DFT results

LAK on r2SCAN geometries gives a Zn atom (bonded to 4 O; 2.25 Å from the defect) at an O vacancy holding two H (charge +2; as one H on metal and a hydroxyl; the missing O was bonded to 2 In and 2 Zn; nearest metals Zn at 1.9 Å, In at 2.1 Å, Zn at 2.6 Å, In at 3.0 Å and In at 3.6 Å) in amorphous In-Zn oxide (In:Zn = 1:1) (remark: such values missed their lab check; a learned potential made the glass) a C_Q(⁶⁷Zn) of 15.6 MHz.
r2SCAN gives a Zn atom (bonded to 4 O; 2.64 Å from the defect) at an O vacancy holding one H (charge -1; as H on metal; the missing O was bonded to 4 Zn; nearest metals Zn at 1.7 Å, Zn at 1.8 Å, Zn at 1.9 Å, Zn at 2.1 Å and Zn at 3.2 Å) in amorphous In-Zn mixed oxide with a molar In-to-Zn ratio of 1:5 (remark: such values missed their lab check; a learned potential made the glass; it may ionize in a larger cell; metals trap two of the electrons, and in HSE06 such forms are almost never as stable as charge +1) a C_Q(⁶⁷Zn) of 16.9 MHz and a η (EFG) of 0.66.
HSE06 on r2SCAN geometries predicts that a Zn atom (neighbours O at 2.05, 2.10, 2.12 and 2.14 Å; H at 1.74 Å; nearest metal Ga at 2.87 Å; 1.74 Å from the defect) at interstitial H (charge -1; as H on metal; nearest metals Zn at 1.7 Å, Zn at 2.0 Å, In at 2.4 Å, In at 2.8 Å and Ga at 3.6 Å) in amorphous In-Ga-Zn-O (In:Ga:Zn = 2:3:1) (remark: such values missed their lab check; a learned potential made the glass; usually not the lowest form at this charge; includes a lasting rearrangement of the glass) has a C_Q(⁶⁷Zn) of 13.0 MHz and a η (EFG) of 0.60.
HSE06 on r2SCAN geometries predicts that a Zn atom (bonded to 4 O at 1.97 to 2.06 Å) in amorphous Ga-Zn mixed oxide with a molar Ga-to-Zn ratio of 5:1 (pristine structure from quench run 3) (remark: such values missed their lab check; a learned potential made the glass) has a C_Q(⁶⁷Zn) of -18.2 MHz.
LAK on r2SCAN geometries gives a Zn atom (neighbours O at 1.89, 1.89, 2.13 and 2.14 Å; nearest metal Zn at 2.73 Å; 3.43 Å from the defect) at an O vacancy (charge +2; the missing O was bonded to 3 Zn; nearest metals Zn at 1.8 Å, Zn at 1.9 Å, Ga at 3.0 Å, Ga at 3.1 Å and Ga at 3.2 Å) in amorphous Ga-Zn mixed oxide with a molar Ga-to-Zn ratio of 1:2 (remark: such values missed their lab check; a learned potential made the glass; includes a lasting rearrangement of the glass) a C_Q(⁶⁷Zn) of -33.4 MHz and a η (EFG) of 0.66.
HSE06 on r2SCAN geometries predicts that a Zn atom (bonded to 4 O; 3.73 Å from the defect) at an O vacancy (charge +2; the missing O was bonded to 2 Ga and 1 Zn; nearest metals Zn at 2.6 Å, Zn at 3.0 Å, Ga at 3.1 Å, Ga at 3.2 Å and Ga at 3.6 Å) in amorphous Ga-Zn mixed oxide with a molar Ga-to-Zn ratio of 2:1 (remark: such values missed their lab check; a learned potential made the glass) has a C_Q(⁶⁷Zn) of -18.3 MHz.
HSE06 on r2SCAN geometries predicts that a Zn atom (bonded to 4 O at 1.92 to 2.07 Å) (the higher in coupling of 2 such) in amorphous In-Zn oxide (In:Zn = 1:2) (defect-free, quenched sample 4) (remark: such values missed their lab check; a learned potential made the glass; the sign means little, as η is near 1) has a C_Q(⁶⁷Zn) of 22.4 MHz.
HSE06 on r2SCAN geometries predicts that a Zn atom (bonded to 4 O; to 5 O without the defect; 2.38 Å from the defect) at an O vacancy with one H 3.5 Å away (charge -1; as H on metal; the missing O was bonded to 3 In and 1 Zn; the metals nearest to the vacant site are Zn at 1.5 Å, Zn at 1.7 Å, Zn at 1.8 Å, Zn at 2.4 Å and Zn at 3.2 Å) in a-InGaZnO₄ (remark: such values missed their lab check; a learned potential made the glass; metals trap two of the electrons, and in HSE06 such forms are almost never as stable as charge +1; includes a lasting rearrangement of the glass) has a C_Q(⁶⁷Zn) of 27.2 MHz.
LAK on r2SCAN geometries gives a Zn atom (bonded to 4 O; 3.04 Å from the defect) at interstitial H (charge +1; as a hydroxyl; nearest metals Zn at 2.3 Å, Zn at 2.4 Å, Zn at 2.6 Å, In at 2.8 Å and Zn at 3.0 Å) in amorphous In-Ga-Zn-O (In:Ga:Zn = 5:1:3) (remark: such values missed their lab check; a learned potential made the glass; the sign means little, as η is near 1) a C_Q(⁶⁷Zn) of -13.8 MHz.
r2SCAN predicts that a Zn atom (bonded to 4 O at 1.96 to 2.09 Å) in amorphous In-Ga-Zn-O (In:Ga:Zn = 1:3:6) (pristine structure from quench run 6) (remark: such values missed their lab check; a learned potential made the glass) has a C_Q(⁶⁷Zn) of 47.2 MHz and a η (EFG) of 0.31.
r2SCAN predicts that a Zn atom (bonded to 4 O at 2.01 to 2.11 Å) in amorphous In-Zn mixed oxide with a molar In-to-Zn ratio of 1:3 (pristine structure from quench run 5) (remark: such values missed their lab check; a learned potential made the glass) has a C_Q(⁶⁷Zn) of -11.4 MHz and a η (EFG) of 0.29.
HSE06 on r2SCAN geometries predicts that a Zn atom (bonded to 4 O; 3.57 Å from the defect) at interstitial H (charge -1; as H on metal; nearest metals Zn at 1.7 Å, Zn at 1.8 Å, Zn at 2.9 Å, Zn at 2.9 Å and In at 3.1 Å) in amorphous In-Ga-Zn-O (In:Ga:Zn = 5:1:6) (remark: such values missed their lab check; a learned potential made the glass; usually not the lowest form at this charge) has a C_Q(⁶⁷Zn) of 28.0 MHz.